DFT results

Crystal, Symmetry, Case, Method, Remark, Result
α-cristobalite SiO2(101) with 4.9 Q3 silanols (single Si-OH) per nm², -, "reaction O-Co(iPr-amd)* + H2O + H2O → O-Co(OH)* + HiPr-amd + H2O (co-reactant's ligand exchange; following O-H* + Co(iPr-amd)2 → O-Co(iPr-amd)* + HiPr-amd; the grafted Co is bonded to one O and one OH of the surface; iPr-amd = N,N'-diisopropylacetamidinato), 1.63 nm² cell", ωB97M-V//r2SCAN+rVV10, not checked against measurements; the reference surface isn't in its lowest form; the reference surface relaxed to a lower form, "E_coads of both molecules before reaction, negative = bound -1.32 eV; energy of reaction between isolated reactants and isolated products 1.08 eV; energy of the adsorbed products relative to the separated reactants, before desorption -1.36 eV; energy required to desorb both gaseous products 2.44 eV"
reaction MoF5* + Si* -> MoF4* + SiF* on silicon-terminated tetragonal MoSi2(112) precovered with 16.9 Si/nm², -, 1.24 nm² cell, optB88-vdW//rev-vdW-DF2, the same calculation in rev-vdW-DF2 missed its lab check on clean surfaces' barriers; the surface itself rearranges; the layer rearranges into a lower form than its reference; an adsorbed state may be short-lived; a ligand has nearly left the adsorbed molecule; the layer has a lower arrangement that the search missed, transition-state energy relative to the separately adsorbed reactants 0.58 eV
amorphous HfO2 with 6.7 OH per nm², -, "N atom (bonded to H and 2 C, and to Hf of the surface) of intact adsorbed HNEt2, coverage 0.84 per nm²", HSE06 ΔSCF on r2SCAN+rVV10 geometries, "its lab check passed, but had no case like this; one small patch, and a learned potential made the glass", "N 1s binding energy (referenced to the vacuum level of the adsorbate-free surface, calibrated to one measured line) 404.40 eV"
"In-Ga-Zn oxide (amorphous, 3:1:1 metal atomic ratio)", -, "In atom (bonded to 6 O; to 5 O without the defect; 2.45 Å from the defect) at interstitial H (charge -1; as a hydroxyl; nearest metals Zn at 2.3 Å, In at 2.4 Å, In at 2.5 Å, In at 3.0 Å and In at 3.2 Å)", HSE06 on r2SCAN geometries, "such values missed their lab check, which had only other elements; a learned potential made the glass; it may ionize in a larger cell; metals trap two of the electrons, and in HSE06 such forms are almost never as stable as charge +1", ¹¹⁵In NMR quadrupolar coupling parameter C_Q -249 MHz
Si–O bond cleavage in SiF3-OAl(OH)2(H2O) (aluminum silicate cluster model) by HF in aqueous solution, -, "3 further explicit waters, etchant at 1 mol/L, associative path", r2SCAN-D4/SMD//B3LYP-D4, "this method missed its lab check; the change with temperature is unreliable; the metal has fewer neighbors than in many solids, so may react far more easily than its film; the metal may hold too few waters; forms with a further bridge, which can be much lower, were left out", log10(k_Eyring/s⁻¹) per bond at 80 °C with 1 mol/L etchant 7.2
vapor-phase conversion of Mo(C6H6)(CO)2 into MoH(C6H6)(CH3)(CO)2 via CH4 oxidative addition, -, -, r2SCAN-D4//ωB97X-D3(BJ), the same calculation in ωB97M-V missed its lab check on transition metals' reaction enthalpies; the path may end in a higher isomer of the product, enthalpy of reaction at 298 K -12.9 kJ/mol
amorphous In2O3, -, "O atom (bonded to 4 In; 3.06 Å from the defect) at interstitial H (charge +1; as a hydroxyl; nearest metals In at 2.6 Å, In at 2.7 Å, In at 2.7 Å, In at 2.9 Å and In at 2.9 Å)", r²SCAN, such values missed their lab check; a learned potential made the glass, ¹⁷O quadrupole coupling C_Q (eQV_zz/h) -2.86 MHz; η (EFG) 0.75
bare Ta(110) substrate, -, "ordered monolayer of the carboxylic acid C7HF5O2 (R-COOH → RCOO* + ½ H2, R = pentafluorophenyl), 4.35 molecules per nm², 2 per cell", rev-vdW-DF2, "this kind of calculation missed its lab check; a carboxylate has bent over, and binds through its carbon too", "height of the monolayer's topmost atom above that of the uncoated surface, excluding hydrogen atoms 7.3 Å"
O vacancy with added Cl near the interface of monoclinic HfO2(001) on amorphous SiO2, -, 0.7 Å into the monoclinic HfO2 from interface 1, HSE06, one site in one model; the defect moves or rebonds away from this site; this method missed its lab check, (+1/0) charge transition level above the VBM of monoclinic HfO2 5.21 eV
"In-Ga-Zn oxide (amorphous, 1:4:1 metal atomic ratio)", -, "Ga atom (neighbours O at 1.92, 2.00, 2.02 and 2.04 Å; H at 1.60 Å; nearest metal Ga at 2.91 Å; 1.6 Å from the defect) at an O vacancy holding one H (charge +1; as H on metal; the missing O was bonded to 1 In and 2 Ga; nearest metals Ga at 2.1 Å, In at 2.5 Å, Ga at 2.6 Å, Ga at 3.2 Å and Ga at 3.4 Å)", r²SCAN, "such values missed their lab check; a learned potential made the glass; the sign means little, as η is near 1", ⁷¹Ga quadrupole coupling constant (C_Q) -11.3 MHz; η (EFG) 0.88
otherwise H-passivated Si(001)-(2 × 1) surface, -, "reaction Ga(CH3)2* + H* → GaCH3* + CH4(g) (elimination from an adsorbed fragment; the group's CH3 leaves with the other site's H) at the two atoms of one dimer (Ge-Ga(CH3)2 and Ge-H), 2.36 nm² cell", rev-vdW-DF2//r2SCAN+rVV10, not checked against measurements, barrier height ΔE‡ 1.63 eV; E(TS) − E(adsorbed products) 1.26 eV
an O vacancy with added 2 H near the interface of orthorhombic Hf0.5Zr0.5O2(100) on amorphous SiO2, -, 3.0 Å into the orthorhombic Hf0.5Zr0.5O2 from interface 1, HSE06, one site in one model; a metastable level; the passivant doesn't stay bonded at the defect; its depth differs with its charge; this method missed its lab check, "E(+3/+2) − Ev, orthorhombic Hf0.5Zr0.5O2 2.23 eV"
ordered Hf0.5Zr0.5O2, "Pc, #7", "complex of Al on the Hf site and W on the Hf site, polar orthorhombic phase, Hf and Zr in alternate (001) planes, charge 0, spin 1/2, about C1 symmetry, nucleus: O with 1 Al at 2.07 Å, 2 Zr at 2.16 to 2.35 Å and 1 W at 2.23 Å, 2.23 Å from the atom with the most spin", HSE06, -, isotropic part of the ¹⁷O hyperfine tensor -1.65 MHz; anisotropic part b of the ¹⁷O hyperfine interaction (A∥ = a_iso + 2b) -4.17 MHz; ¹⁷O CQ -1.40 MHz; quadrupole asymmetry parameter 0.63; spin density integrated over the atom's Voronoi cell 0.029 electrons; site-projected net spin of p character (PAW sphere) 0.012 electrons
TiTaN2, "I4_1/amd, #141", "interstitial F, another low site, F next to 2 Ti and 1 Ta and 4 N, host N displaced off the lattice sites, 0.78 Å from the nearest ideal N site", r²SCAN, "the real crystal is probably full of vacancies, unlike this ideal one", "ħω_min of the three F normal modes (frozen host) 49 meV; F LVM energy (middle of 3 modes, fixed host) 51 meV; highest F vibrational frequency ħω in the rigid-lattice approximation 58 meV"
perovskite SrHfO3 with 1 Zn and 2 Nb both substituting for Hf per 8 formula units, -, "lowest arrangement found, stress-free, space group P-1, pseudocubic axes a ≤ b ≤ c", PBEsol, not checked against measurements, "lattice parameter a 4.030 Å; b 4.044 Å; lattice constant c 4.052 Å; V/Z 66.04 Å3; average bond angle at the anions bridging octahedra 158.0 deg; max(abs(α − 90°), abs(β − 90°), abs(γ − 90°)) 0.3 deg"
a-InGaO (In:Ga = 3:1), -, "O atom (bonded to 2 In and 1 Ga; 3.11 Å from the defect) at an O vacancy with one H 2.3 Å away (charge -1; as H on metal; the missing O was bonded to 4 In; the metals nearest to the vacant site are Ga at 1.6 Å, In at 2.2 Å, In at 2.3 Å, In at 2.6 Å and In at 3.7 Å)", r²SCAN, "such values missed their lab check; a learned potential made the glass; it may ionize in a larger cell; metals trap two of the electrons, and in HSE06 such forms are almost never as stable as charge +1", ¹⁷O quadrupole coupling C_Q (eQV_zz/h) 5.28 MHz; η (EFG) 0.31